Computed values

PBEsol on r2SCAN+rVV10 geometries run on free-standing (001) slab of polar orthorhombic (Pca21) Hf0.5Zr0.5O2 with 6 cation layers, polar axis c, Hf and Zr in alternate planes, 1×2 cell, with 2 × (OH⁻ added on the positive face and H⁺ added on the negative face), doped with 1 Ta for Hf and 1 N for O per 53 Å² cell, dopants in the outermost cation layer at the polarization's negative face (remark: not checked against measurements) finished: solution energy (taking up monoclinic TaON and giving off monoclinic HfO2) = -0.490 eV per Ta